formula, symmetry, system, theory, remark, result
CdI2-type stannic selenide, -, -2% biaxial strain in the (0001) plane, MACE-MPA-0+D3(BJ) (machine-learned potential), -, E_strain 7.963 meV per atom; avg. in-plane stress (+ = tension) -2.575 GPa
SeS2, C2, +2% biaxial strain in the (010) plane, DFT-LDA, -, E_strain 3.733 meV per atom; avg. in-plane stress (+ = tension) 1.580 GPa
zirconium disulphide, P-3m1, -1.5% biaxial strain in the (0001) plane, PET-OMat-S+D3(BJ) (machine-learned potential), -, E_strain 4.572 meV per atom; avg. in-plane stress (+ = tension) -2.325 GPa
Nb1 S3 Se1 W1, P3m1, +2.4% biaxial strain in the (0001) plane, GFN1-xTB (tight binding), -, E_strain 11.04 meV per atom; avg. in-plane stress (+ = tension) 4.017 GPa
Mg2 O3 Zn1, P-3m1, +3% biaxial strain in the (0001) plane, GGA-PBEsol, -, E_strain 17.96 meV per atom; avg. in-plane stress (+ = tension) 9.939 GPa
Ba2 O6 Ti1 Zr1, P4/mmm, "+2% biaxial strain in the (110) plane, other dimensions held", GGA-PBEsol, -, E_strain 12.42 meV per atom; avg. in-plane stress (+ = tension) 7.344 GPa
zinc-blende GaAs, F-43m, "+2% biaxial strain in the (001) plane, other dimensions held", GFN1-xTB (tight binding), -, E_strain 7.218 meV per atom; avg. in-plane stress (+ = tension) 2.288 GPa
Cd1 Mg2 O6 Zn3, Cm, -0.5% biaxial strain in the (001) plane, GGA-PBEsol, -, E_strain 0.272 meV per atom; avg. in-plane stress (+ = tension) -0.490 GPa
beta-anhydrous magnesium chloride, -, +1% biaxial strain in the (0001) plane, PET-OMat-S+D3(BJ) (machine-learned potential), -, E_strain 1.135 meV per atom; avg. in-plane stress (+ = tension) 0.821 GPa
Co4 Fe5 Ni1, Cmmm, +1.6% biaxial strain in the (001) plane, PET-OMat-S (machine-learned potential), -, E_strain 1.391 meV per atom; avg. in-plane stress (+ = tension) 1.245 GPa
Mn3OF5, P-1, +1.5% biaxial strain in the (001) plane, CHGNet 0.3.0 (machine-learned potential), not the ground state, E_strain 1.588 meV per atom; avg. in-plane stress (+ = tension) 1.306 GPa
zirconium trisulphide, P2_1/m, +2% biaxial strain in the (001) plane, r²SCAN+D3(BJ), -, E_strain 7.414 meV per atom; avg. in-plane stress (+ = tension) 2.767 GPa
Ba2 O6 Sn1 Ti1, P4/mmm, "+2% uniaxial strain along [001], other dimensions held", GGA-PBEsol, -, E_strain 4.166 meV per atom; uniaxial stress σ (positive in tension) 5.285 GPa
O5 S1 Ti1, Pnma, +2% uniaxial strain along [010], GGA-PBEsol, -, E_strain 1.848 meV per atom; uniaxial stress σ (positive in tension) 2.419 GPa
luzonite-type In0.75Ga0.25As, P-43m, "+3% biaxial strain in the (001) plane, other dimensions held", GGA-PBE, -, E_strain 16.88 meV per atom; avg. in-plane stress (+ = tension) 2.965 GPa
spinel zinc thiochromite, -, -0.5% uniaxial strain along [001], PET-OMat-S (machine-learned potential), -, E_strain 0.100 meV per atom; uniaxial stress σ (positive in tension) -0.349 GPa
Mo2 N3 W1, P-6m2, "-3% uniaxial strain along [0001], other dimensions held", SevenNet-l3i5 (machine-learned potential), -, E_strain 18.53 meV per atom; uniaxial stress σ (positive in tension) -19.87 GPa
H8 In1 N4 Rb1, P4/n, "+1.5% biaxial strain in the (001) plane, other dimensions held", GGA-PBEsol, -, E_strain -0.221 meV per atom; avg. in-plane stress (+ = tension) 0.088 GPa
Mg1 N8 Si2 Sn2 Zn3, C2, +1.2% uniaxial strain along [100], PET-OMAD-S+D3(BJ) (machine-learned potential), -, E_strain 0.968 meV per atom; uniaxial stress σ (positive in tension) 2.218 GPa
Mg1 O5 Sn2, Cmcm, +2% uniaxial strain along [010], GGA-PBEsol, -, E_strain 3.193 meV per atom; uniaxial stress σ (positive in tension) 4.046 GPa
S5 Se1 Ti6, P-6m2, "+1.5% biaxial strain in the (0001) plane, other dimensions held", PET-OMat-S (machine-learned potential), -, E_strain 5.110 meV per atom; avg. in-plane stress (+ = tension) 3.425 GPa
Al6 Pd1 Zn1, Pmmm, "-3% uniaxial strain along [100], other dimensions held", PET-MAD-S 1.6 (machine-learned potential), -, E_strain 6.380 meV per atom; uniaxial stress σ (positive in tension) -4.820 GPa
MgZnSn2O6, R3, +1% biaxial strain in the (0001) plane, GGA-PBEsol, -, E_strain 2.241 meV per atom; avg. in-plane stress (+ = tension) 3.453 GPa
hafnium(IV) silicate, P-6m2, "-4.5% biaxial strain in the (0001) plane, other dimensions held", PET-OMAD-S (machine-learned potential), -, E_strain 75.48 meV per atom; avg. in-plane stress (+ = tension) -12.63 GPa